- a-InGaZnO4 obtained at a quenching rate of 3 K ps⁻¹, H atom (neighbours Zn at 1.73 Å (which has 3 O), Ga at 1.78 Å (4 O); nearest O at 2.46 and 2.49 Å) at interstitial H (charge -1; as H on metal; nearest metals Zn at 1.7 Å, Ga at 1.8 Å, Ga at 3.0 Å, Zn at 3.3 Å and Ga at 3.3 Å): HSE06 on r2SCAN geometries (remark: such values missed their lab check, which had only other elements; a learned potential made the glass; usually not the lowest form at this charge; includes a lasting rearrangement of the glass) C_Q(²H) 0.065 MHz, asymmetry ηQ of the quadrupole coupling tensor 0.21